First-principles data

## GaAs (F-43m) with Ge on 3.12% of the Ga sites (6.9×10²⁰ cm⁻³), periodic array of neutral dopants, at the undoped r2SCAN lattice, no spin-orbit coupling
HSE06 on r2SCAN geometries results
remark: this method missed its lab check; the sampled k-points may miss some valleys
rise of the absorption edge (undoped host with as many electrons in jellium): 0.771 eV
optical effective mass (undoped host with as many electrons in jellium): 0.194 m_e
unscreened plasma energy (undoped host with as many electrons in jellium): 2.21 eV

## hexagonal GaN (P63mc) with Zn substituting for 6.25% of the Ga atoms (2.7×10²¹ cm⁻³), periodic array of neutral dopants, at the undoped r2SCAN lattice, no spin-orbit coupling
TASK on r2SCAN geometries results
remark: the same calculation in HSE06 missed its lab check
rise of the absorption edge (undoped host with as many holes in rigid bands): 0.491 eV
optical effective mass (undoped host with as many holes in rigid bands): 1.38 m_e
unscreened plasma energy (undoped host with as many holes in rigid bands): 1.65 eV

## 0.463 at.% Ga-substituted Ge (Fd-3m, impurity density 2.0×10²⁰ cm⁻³), periodic array of neutral dopants, at the undoped r2SCAN lattice, no spin-orbit coupling, conduction band edge taken at L
r²SCAN results
remark: the same calculation in HSE06 missed its lab check
rise of the absorption edge (undoped host with as many holes in jellium): 0.348 eV
optical effective mass (undoped host with as many holes in jellium): 0.260 m_e
unscreened plasma energy (undoped host with as many holes in jellium): 1.04 eV

## InP (F-43m) with Te replacing 3.7% of the P atoms (7.3×10²⁰ cm⁻³), periodic array of neutral dopants, at the undoped r2SCAN+rVV10 lattice, no spin-orbit coupling
LAK on r2SCAN geometries results
remark: the same calculation in HSE06 missed its lab check; the sampled k-points may miss some valleys
rise of the absorption edge (undoped host with as many electrons in jellium): 0.917 eV
optical effective mass (undoped host with as many electrons in jellium): 0.302 m_e
unscreened plasma energy (undoped host with as many electrons in jellium): 1.82 eV

## InP (F-43m) with Be on 3.7% of the In sites (7.3×10²⁰ cm⁻³), periodic array of neutral dopants, at the undoped r2SCAN+rVV10 lattice, no spin-orbit coupling
r²SCAN results
remark: the same calculation in HSE06 missed its lab check
rise of the absorption edge: 0.369 eV
optical effective mass of the holes: 0.531 m_e
unscreened plasma energy: 1.37 eV

## GaAs (F-43m) with S replacing 3.7% of the As atoms (8.1×10²⁰ cm⁻³), periodic array of neutral dopants, at the undoped r2SCAN lattice, no spin-orbit coupling
HSE06 on r2SCAN geometries results
remark: this method missed its lab check
rise of the absorption edge (undoped host with as many electrons in rigid bands): 0.811 eV
optical effective mass (undoped host with as many electrons in rigid bands): 0.204 m_e
unscreened plasma energy (undoped host with as many electrons in rigid bands): 2.34 eV

## heavily tin-doped β-Ga₂O₃ (C2/m) with dopants occupying 4.17% of the gallium sites (1.6×10²¹ atoms/cm³), periodic array of neutral dopants, site beside 6 O, at the undoped r2SCAN lattice, site symmetry m, no spin-orbit coupling
r²SCAN results
remark: the same calculation in HSE06 missed its lab check
rise of the absorption edge (undoped host with as many electrons in rigid bands): 1.370 eV
optical effective mass (undoped host with as many electrons in rigid bands): 0.485 m_e
unscreened plasma energy (undoped host with as many electrons in rigid bands): 2.12 eV

## R3m InGaZnO₄ with 11.1% of the In atoms replaced by Ge (1.4×10²¹ cm⁻³), crystal with Ga and Zn in separate layers, periodic array of neutral dopants, at the undoped r2SCAN lattice, no spin-orbit coupling
TASK on r2SCAN geometries results
remark: the same calculation in HSE06 missed its lab check
rise of the absorption edge (undoped host with as many electrons in rigid bands): 1.265 eV
optical effective mass (undoped host with as many electrons in rigid bands): 0.476 m_e
unscreened plasma energy (undoped host with as many electrons in rigid bands): 1.99 eV

## InP (F-43m) with Be replacing 1.56% of the In atoms (3.1×10²⁰ cm⁻³), periodic array of neutral dopants, at the undoped r2SCAN+rVV10 lattice, no spin-orbit coupling
TASK on r2SCAN geometries results
remark: the same calculation in HSE06 missed its lab check
rise of the absorption edge: 0.207 eV
optical effective mass of the holes: 0.496 m_e
unscreened plasma energy: 0.923 eV

## Ge (Fd-3m) with Tl on 1.56% of the Ge sites (6.8×10²⁰ cm⁻³), periodic array of neutral dopants, at the undoped r2SCAN lattice, no spin-orbit coupling, conduction band edge taken at L
HSE06 on r2SCAN geometries results
remark: this method missed its lab check
rise of the absorption edge (undoped host with as many holes in rigid bands): 0.598 eV
optical effective mass (undoped host with as many holes in rigid bands): 0.291 m_e
unscreened plasma energy (undoped host with as many holes in rigid bands): 1.80 eV

## R3m InGaZnO₄ with 11.1% of the Zn atoms replaced by Ti (1.4×10²¹ cm⁻³), crystal with Ga and Zn in separate layers, periodic array of neutral dopants, at the undoped r2SCAN lattice, no spin-orbit coupling
HSE06 on r2SCAN geometries results
remark: this method missed its lab check
rise of the absorption edge (undoped host with as many electrons in rigid bands): 1.341 eV
optical effective mass (undoped host with as many electrons in rigid bands): 0.455 m_e
unscreened plasma energy (undoped host with as many electrons in rigid bands): 2.03 eV

## β-Ga2O3 (C2/m) with Nb on 2.5% of the Ga sites (9.5×10²⁰ cm⁻³), periodic array of neutral dopants, site beside 6 O, at the undoped r2SCAN lattice, site symmetry m, no spin-orbit coupling
r²SCAN results
remark: the same calculation in HSE06 missed its lab check; dopant states pin the Fermi level, so the carrier count is an estimate
rise of the absorption edge (undoped host with as many electrons in rigid bands): 0.759 eV
optical effective mass (undoped host with as many electrons in rigid bands): 0.375 m_e
unscreened plasma energy (undoped host with as many electrons in rigid bands): 1.39 eV

## 1.56 at.% B-substituted Ge (Fd-3m, impurity density 6.8×10²⁰ cm⁻³), periodic array of neutral dopants, at the undoped r2SCAN lattice, no spin-orbit coupling, conduction band edge taken at L
HSE06 on r2SCAN geometries results
remark: this method missed its lab check
rise of the absorption edge: 0.547 eV
optical effective mass of the holes: 0.292 m_e
unscreened plasma energy: 1.80 eV

## R3m InGaZnO₄ with 11.1% of the In atoms replaced by Ti (1.4×10²¹ cm⁻³), crystal with Ga and Zn in separate layers, periodic array of neutral dopants, at the undoped r2SCAN lattice, no spin-orbit coupling
TASK on r2SCAN geometries results
remark: the same calculation in HSE06 missed its lab check; dopant states pin the Fermi level, so the carrier count is an estimate
rise of the absorption edge (undoped host with as many electrons in rigid bands): 0.571 eV
optical effective mass (undoped host with as many electrons in rigid bands): 0.347 m_e
unscreened plasma energy (undoped host with as many electrons in rigid bands): 1.14 eV

## R3m InGaZnO₄ with 11.1% of the Ga atoms replaced by Ti (1.4×10²¹ cm⁻³), crystal with Ga and Zn in separate layers, periodic array of neutral dopants, at the undoped r2SCAN lattice, no spin-orbit coupling
HSE06 on r2SCAN geometries results
remark: this method missed its lab check
rise of the absorption edge (undoped host with as many electrons in rigid bands): 1.341 eV
optical effective mass (undoped host with as many electrons in rigid bands): 0.455 m_e
unscreened plasma energy (undoped host with as many electrons in rigid bands): 2.03 eV

## F-substituted ZnO (P63mc, O-site dopant fraction 2.08%, dopant density 8.8×10²⁰ cm⁻³), periodic array of neutral dopants, at the undoped r2SCAN lattice, no spin-orbit coupling
HSE06 on r2SCAN geometries results
remark: this method missed its lab check
rise of the absorption edge (undoped host with as many electrons in rigid bands): 1.134 eV
optical effective mass (undoped host with as many electrons in rigid bands): 0.419 m_e
unscreened plasma energy (undoped host with as many electrons in rigid bands): 1.70 eV

## InP (F-43m) with a substitutional cadmium concentration of 1.2×10²¹ cm⁻³ (6.25% of the indium sublattice), periodic array of neutral dopants, at the undoped r2SCAN+rVV10 lattice, no spin-orbit coupling
LAK on r2SCAN geometries results
remark: the same calculation in HSE06 missed its lab check
rise of the absorption edge (undoped host with as many holes in rigid bands): 0.461 eV
optical effective mass (undoped host with as many holes in rigid bands): 0.575 m_e
unscreened plasma energy (undoped host with as many holes in rigid bands): 1.71 eV

## InAs (F-43m) with Si replacing 3.7% of the In atoms (6.6×10²⁰ cm⁻³), periodic array of neutral dopants, at the undoped r2SCAN+rVV10 lattice, no spin-orbit coupling
HSE06 on r2SCAN geometries results
remark: this method missed its lab check; the sampled k-points may miss some valleys
rise of the absorption edge (undoped host with as many electrons in jellium): 1.487 eV
optical effective mass (undoped host with as many electrons in jellium): 0.231 m_e
unscreened plasma energy (undoped host with as many electrons in jellium): 1.98 eV

## Si-substituted R3m InGaZnO₄ (Ga-site fraction 6.25%, dopant density 7.7×10²⁰ cm⁻³), crystal with Ga and Zn in separate layers, periodic array of neutral dopants, at the undoped r2SCAN lattice, no spin-orbit coupling
TASK on r2SCAN geometries results
remark: the same calculation in HSE06 missed its lab check
rise of the absorption edge (undoped host with as many electrons in rigid bands): 0.922 eV
optical effective mass (undoped host with as many electrons in rigid bands): 0.402 m_e
unscreened plasma energy (undoped host with as many electrons in rigid bands): 1.62 eV

## hexagonal ZnO (P63mc) with Ge substituting for 2.78% of the Zn atoms (1.2×10²¹ cm⁻³), periodic array of neutral dopants, at the undoped r2SCAN lattice, no spin-orbit coupling
TASK on r2SCAN geometries results
remark: the same calculation in HSE06 missed its lab check
rise of the absorption edge (undoped host with as many electrons in rigid bands): 1.836 eV
optical effective mass (undoped host with as many electrons in rigid bands): 0.543 m_e
unscreened plasma energy (undoped host with as many electrons in rigid bands): 2.44 eV

## GaAs (F-43m) with Zn replacing 3.12% of the Ga atoms (6.9×10²⁰ cm⁻³), periodic array of neutral dopants, at the undoped r2SCAN lattice, no spin-orbit coupling
TASK on r2SCAN geometries results
remark: the same calculation in HSE06 missed its lab check
rise of the absorption edge (undoped host with as many holes in rigid bands): 0.421 eV
optical effective mass (undoped host with as many holes in rigid bands): 0.400 m_e
unscreened plasma energy (undoped host with as many holes in rigid bands): 1.54 eV

## hexagonal ZnO (P63mc) with Ti substituting for 6.25% of the Zn atoms (2.6×10²¹ cm⁻³), periodic array of neutral dopants, at the undoped r2SCAN lattice, no spin-orbit coupling
HSE06 on r2SCAN geometries results
remark: this method missed its lab check
rise of the absorption edge (undoped host with as many electrons in rigid bands): 1.999 eV
optical effective mass (undoped host with as many electrons in rigid bands): 0.550 m_e
unscreened plasma energy (undoped host with as many electrons in rigid bands): 2.57 eV

## InGaZnO4 (R3m) with Nb on 25% of the Zn sites (3.1×10²¹ cm⁻³), crystal with Ga and Zn in separate layers, periodic array of neutral dopants, at the undoped r2SCAN lattice, no spin-orbit coupling
LAK on r2SCAN geometries results
remark: the same calculation in HSE06 missed its lab check
rise of the absorption edge (undoped host with as many electrons in rigid bands): 1.960 eV
optical effective mass (undoped host with as many electrons in rigid bands): 0.646 m_e
unscreened plasma energy (undoped host with as many electrons in rigid bands): 2.56 eV

## InAs (F-43m) with Si on 3.12% of the As sites (5.6×10²⁰ cm⁻³), periodic array of neutral dopants, at the undoped r2SCAN+rVV10 lattice, no spin-orbit coupling
HSE06 on r2SCAN geometries results
remark: this method missed its lab check
rise of the absorption edge (undoped host with as many holes in rigid bands): 0.387 eV
optical effective mass (undoped host with as many holes in rigid bands): 0.450 m_e
unscreened plasma energy (undoped host with as many holes in rigid bands): 1.30 eV

## ZnO (P63mc) with Sb on 2.08% of the Zn sites (8.8×10²⁰ cm⁻³), periodic array of neutral dopants, at the undoped r2SCAN lattice, site symmetry 3m, no spin-orbit coupling
TASK on r2SCAN geometries results
remark: the same calculation in HSE06 missed its lab check; another form is close in energy, and other methods may prefer it
rise of the absorption edge (undoped host with as many electrons in rigid bands): 1.097 eV
optical effective mass (undoped host with as many electrons in rigid bands): 0.432 m_e
unscreened plasma energy (undoped host with as many electrons in rigid bands): 1.68 eV

## Cl-doped β-Ga₂O₃ (C2/m, 1.11% of O sites substituted, 6.3×10²⁰ cm⁻³), periodic array of neutral dopants, site beside 3 Ga (1 of them tetrahedral), at the undoped r2SCAN lattice, no spin-orbit coupling
LAK on r2SCAN geometries results
remark: the same calculation in HSE06 missed its lab check
rise of the absorption edge (undoped host with as many electrons in rigid bands): 0.828 eV
optical effective mass (undoped host with as many electrons in rigid bands): 0.393 m_e
unscreened plasma energy (undoped host with as many electrons in rigid bands): 1.49 eV

## InAs (F-43m) with Be on 3.12% of the In sites (5.6×10²⁰ cm⁻³), periodic array of neutral dopants, at the undoped r2SCAN+rVV10 lattice, no spin-orbit coupling
r²SCAN results
remark: the same calculation in HSE06 missed its lab check
rise of the absorption edge (undoped host with as many holes in rigid bands): 0.396 eV
optical effective mass (undoped host with as many holes in rigid bands): 0.473 m_e
unscreened plasma energy (undoped host with as many holes in rigid bands): 1.27 eV

## InGaZnO4 (R3m) with Y on 25% of the Zn sites (3.1×10²¹ cm⁻³), crystal with Ga and Zn in separate layers, periodic array of neutral dopants, at the undoped r2SCAN lattice, no spin-orbit coupling
HSE06 on r2SCAN geometries results
remark: this method missed its lab check
rise of the absorption edge (undoped host with as many electrons in rigid bands): 2.012 eV
optical effective mass (undoped host with as many electrons in rigid bands): 0.637 m_e
unscreened plasma energy (undoped host with as many electrons in rigid bands): 2.58 eV

## hexagonal ZnO (P63mc) with Sb substituting for 6.25% of the Zn atoms (2.6×10²¹ cm⁻³), periodic array of neutral dopants, at the undoped r2SCAN lattice, site symmetry 1, no spin-orbit coupling
LAK on r2SCAN geometries results
remark: the same calculation in HSE06 missed its lab check; another form is close in energy, and other methods may prefer it
rise of the absorption edge (undoped host with as many electrons in rigid bands): 1.965 eV
optical effective mass (undoped host with as many electrons in rigid bands): 0.579 m_e
unscreened plasma energy (undoped host with as many electrons in rigid bands): 2.51 eV

## In₂O₃ (Ia-3) doped with fluorine to 9.5×10²⁰ cm⁻³ (2.08% of the oxygen sites), periodic array of neutral dopants, at the undoped r2SCAN lattice, no spin-orbit coupling
TASK on r2SCAN geometries results
remark: the same calculation in HSE06 missed its lab check
rise of the absorption edge (undoped host with as many electrons in rigid bands): 1.128 eV
optical effective mass (undoped host with as many electrons in rigid bands): 0.397 m_e
unscreened plasma energy (undoped host with as many electrons in rigid bands): 1.82 eV

## Ge (Fd-3m) with Te on 1.85% of the Ge sites (8.1×10²⁰ cm⁻³), periodic array of neutral dopants, at the undoped r2SCAN lattice, no spin-orbit coupling, conduction band edge taken at L
HSE06 on r2SCAN geometries results
remark: this method missed its lab check
rise of the absorption edge (undoped host with as many electrons in rigid bands): 0.615 eV
optical effective mass (undoped host with as many electrons in rigid bands): 0.212 m_e
unscreened plasma energy (undoped host with as many electrons in rigid bands): 3.24 eV

## fluorine-doped SnO₂ (space group P42/mnm) with 2.08% of the oxygen substituted (1.1×10²¹ dopant atoms/cm³), periodic array of neutral dopants, at the undoped r2SCAN lattice, no spin-orbit coupling
r²SCAN results
remark: the same calculation in HSE06 missed its lab check
rise of the absorption edge (undoped host with as many electrons in rigid bands): 1.486 eV
optical effective mass (undoped host with as many electrons in rigid bands): 0.405 m_e
unscreened plasma energy (undoped host with as many electrons in rigid bands): 1.98 eV